Calculations on Sr3Al2Ge2 (C2/m, monoclinic) with r²SCAN yield a shortest Al–Ge bond length of 2.53 angstrom, a shortest Sr–Ge bond length of 3.21 angstrom and a shortest Sr–Al bond length of 3.31 angstrom.
With r²SCAN, we obtain for Mg2CrRh5B2 (P4/mbm) a shortest Rh–B bond length of 2.13 angstrom, a shortest Cr–Rh bond length of 2.59 angstrom and a shortest Mg–B bond length of 2.64 angstrom.
Calculations on CaMg2Ag2 (I4/mmm) with r²SCAN yield a closest Ag–Ag contact distance of 2.71 angstrom, a shortest Mg–Ag bond length of 2.79 angstrom and a shortest Ca–Ag bond length of 3.33 angstrom.
With r²SCAN, we obtain for Pt3AgB (Imm2, orthorhombic) a shortest Pt–B bond length of 2.16 angstrom and a closest Ag–Ag contact distance of 2.78 angstrom.
With r2SCAN+rVV10, we obtain for RbPdScCl6 (P312, trigonal) a shortest Sc–Cl bond length of 2.49 angstrom, a shortest Pd–Cl bond length of 2.52 angstrom and a shortest Rb–Cl bond length of 3.23 angstrom.
With r²SCAN, we obtain for YAu6Sn (C2/m, monoclinic) a closest Au–Au contact distance of 2.89 angstrom, a shortest Au–Sn bond length of 2.90 angstrom and a shortest Y–Au bond length of 2.99 angstrom.
Calculations on SrIrIn3 (P21/m, monoclinic) with r²SCAN yield a shortest Ir–In bond length of 2.68 angstrom and a shortest Sr–Ir bond length of 3.33 angstrom.
With r2SCAN+rVV10, we obtain for SrLaSeS (R3m) a shortest La–S bond length of 2.96 angstrom, a shortest Sr–S bond length of 2.99 angstrom and a shortest La–Se bond length of 3.05 angstrom.
With r2SCAN+U, we obtain for Mn2TeO6 (Pbcm) a shortest Mn–O bond length of 1.89 angstrom and a shortest Te–O bond length of 1.92 angstrom.
With r²SCAN, we obtain for YbB12 (Fm-3m) a closest B–B contact distance of 1.71 angstrom and a shortest Yb–B bond length of 2.77 angstrom.
With r²SCAN, we obtain for LaNi (Pnma, orthorhombic) a closest Ni–Ni contact distance of 2.61 angstrom and a shortest La–Ni bond length of 2.89 angstrom.
Calculations on Ca3Au3Zn2 (Cmcm, orthorhombic) with r²SCAN yield a shortest Au–Zn bond length of 2.58 angstrom, a shortest Ca–Au bond length of 3.10 angstrom and a shortest Ca–Zn bond length of 3.11 angstrom.